DFT results

| formula | symmetry | system | method | remark | result |
|---|---|---|---|---|---|
| ZrAl2Si | Cmcm | - | LDA (VWN) | - | electronic density of states near the Fermi level (within about 0.2 eV) 0.292 states/eV per atom |
| Pd2B | Pnnm | (100)-plane biaxial strain: -1.2% | DFT-PBEsol | - | electronic density of states near the Fermi level (within about 0.2 eV) 0.265 states/eV per atom; energy difference ΔE with respect to the unstrained lattice 1.918 meV atom⁻¹; average in-plane stress (tensile positive) -2.074 GPa |
| PbSiC | P-3m1 | - | HSE12s | - | electronic density of states near the Fermi level (within about 0.2 eV) 0.376 states/eV per atom |
| Ta2ZrTiN4 | Cmmm | in the Hf2ZrTiN4 lattice | DFT-r2SCAN | doubtful: the k-mesh, or the interpolation on it, may be too coarse | electronic density of states near the Fermi level (within about 0.2 eV) 0.401 states/eV per atom |
| Y2ZrAg3 | P-3m1 | - | BLYP | - | electronic density of states near the Fermi level (within about 0.2 eV) 1.272 states/eV per atom |
| Mg6InSn | P4/mmm | - | DFT (LDA) | - | electronic density of states near the Fermi level (within about 0.2 eV) 0.409 states/eV per atom |
| In2AlBi3 | Cm | on the lattice of In2AlSb3 | DFT-HSE06 | - | electronic density of states near the Fermi level (within about 0.2 eV) 0.328 states/eV per atom |
| TaMoAsP | Imm2 | in the TaNbAsP lattice | DFT-r2SCAN | - | electronic density of states near the Fermi level (within about 0.2 eV) 0.382 states/eV per atom; avg. Fermi velocity vF 4.725 10⁵ m/s; directionally averaged resistivity–mean free path product 17.00 10⁻¹⁶ Ω m² |
| TiV | Pm-3m | - | PBEsol+SOC | not the ground state; doubtful | electronic density of states near the Fermi level (within about 0.2 eV) 2.204 states/eV per atom |
| Zr2V2C3Si | Imm2 | in the Zr2Ta2C3Si lattice | r2SCAN+SOC | - | electronic density of states near the Fermi level (within about 0.2 eV) 0.470 states/eV per atom |
| Rb2WOCl5 | I4mm | - | HSEsol | - | electronic density of states near the Fermi level (within about 0.2 eV) 0.377 states/eV per atom |
| VRuFe4 | F-43m | - | TM | doubtful | electronic density of states near the Fermi level (within about 0.2 eV) 1.194 states/eV per atom; degree of spin polarisation around EF -22.65 %; maximum local spin moment 1.755 μB |
| TiPtTe4 | P-3m1 | - | OFR2 | - | electronic density of states near the Fermi level (within about 0.2 eV) 0.434 states/eV per atom |
| Ti3S2Se2Te2 | P3m1 | - | DFT (LDA) | - | electronic density of states near the Fermi level (within about 0.2 eV) 0.434 states/eV per atom |
| Hf2WCu | P4/mmm | - | DFT (LDA) | - | electronic density of states near the Fermi level (within about 0.2 eV) 0.837 states/eV per atom; avg. Fermi velocity vF 4.188 10⁵ m/s |
| NbAg4 | I4/m | -3% biaxial strain parallel to (001), zero out-of-plane strain | DFT-PBEsol | - | electronic density of states near the Fermi level (within about 0.2 eV) 0.845 states/eV per atom; energy difference ΔE with respect to the unstrained lattice 30.79 meV atom⁻¹; average in-plane stress (tensile positive) -10.93 GPa |
| ScPtAu | I4mm | - | AM05 | - | electronic density of states near the Fermi level (within about 0.2 eV) 0.495 states/eV per atom; avg. Fermi velocity vF 4.881 10⁵ m/s |
| TaMoS3Te | P3m1 | (0001)-plane biaxial strain: -2% | OFR2 | - | electronic density of states near the Fermi level (within about 0.2 eV) 0.472 states/eV per atom; degree of spin polarisation around EF -51.73 %; maximum local spin moment 0.385 μB |
| LaNiAl4Ge2 | R-3m | (0001)-plane biaxial strain: -2% | r2SCAN+rVV10 | - | electronic density of states near the Fermi level (within about 0.2 eV) 0.193 states/eV per atom; energy difference ΔE with respect to the unstrained lattice 9.941 meV atom⁻¹; average in-plane stress (tensile positive) -4.313 GPa |
| CaPdZn6 | P4/mmm | - | DFT-HSE06 | - | electronic density of states near the Fermi level (within about 0.2 eV) 0.374 states/eV per atom; VRH shear modulus G 6.86 GPa; polycrystalline Young's modulus (Hill) 19.81 GPa; second-order elastic constant C11 63.99 GPa; second-order elastic constant C12 54.71 GPa; second-order elastic constant C13 58.10 GPa |
| Hf2Ti2CN3 | Pmmm | - | DFT-r2SCAN | - | electronic density of states near the Fermi level (within about 0.2 eV) 0.334 states/eV per atom; VRH shear modulus G 190.5 GPa; polycrystalline Young's modulus (Hill) 465.3 GPa; Poisson's ratio νH in the Hill approximation 0.221; longitudinal sound speed in the polycrystalline material 7.395 km s⁻¹; aggregate shear-wave velocity VS 4.425 km s⁻¹ |
| LaRuGe3 | I4mm | - | DFT (LDA) | - | electronic density of states near the Fermi level (within about 0.2 eV) 0.376 states/eV per atom |
| PbP | P-3m1 | - | DFT (LDA) | doubtful | electronic density of states near the Fermi level (within about 0.2 eV) 0.544 states/eV per atom |
| Cu2GeS2Se | Imm2 | (001)-plane biaxial strain: +0.5% | DFT-PBEsol | - | electronic density of states near the Fermi level (within about 0.2 eV) 0.067 states/eV per atom; energy difference ΔE with respect to the unstrained lattice 0.281 meV atom⁻¹; average in-plane stress (tensile positive) 0.469 GPa |
| Yb2ScInO | P4/mmm | - | PBEsol+SOC | - | electronic density of states near the Fermi level (within about 0.2 eV) 0.487 states/eV per atom |
| CaF2-type nickel disilicide | - | under +2.25% shear between [110] and [001] | DFT-HSE06 | - | electronic density of states near the Fermi level (within about 0.2 eV) 0.238 states/eV per atom; avg. Fermi velocity vF 7.471 10⁵ m/s; energy difference ΔE with respect to the unstrained lattice 1.345 meV atom⁻¹; shear component of the stress tensor 1.623 GPa |
| TaZnGaSi | I-4m2 | - | DFT-r2SCAN | - | electronic density of states near the Fermi level (within about 0.2 eV) 0.374 states/eV per atom; avg. Fermi velocity vF 4.643 10⁵ m/s; directionally averaged bare plasma frequency 4.307 eV; ab-plane unscreened plasma frequency 4.546 eV; intraband plasma energy for polarisation parallel to the c axis 3.782 eV; directionally averaged resistivity–mean free path product 15.31 10⁻¹⁶ Ω m² |
| Ca2Cu3 | Immm | - | optB88-vdW | - | electronic density of states near the Fermi level (within about 0.2 eV) 0.519 states/eV per atom |
| WZrO4 | Imm2 | in the WMoO4 lattice | WC | - | electronic density of states near the Fermi level (within about 0.2 eV) 0.263 states/eV per atom |
| Ge5C | P3m1 | - | WC | - | electronic density of states near the Fermi level (within about 0.2 eV) 0.086 states/eV per atom |
| ScAgZn2 | Fm-3m | - | DFT-PBEsol | - | electronic density of states near the Fermi level (within about 0.2 eV) 0.362 states/eV per atom; avg. Fermi velocity vF 5.973 10⁵ m/s |
| SrBaBr2 | R-3m | - | LDA (VWN) | - | electronic density of states near the Fermi level (within about 0.2 eV) 0.677 states/eV per atom; avg. Fermi velocity vF 2.460 10⁵ m/s |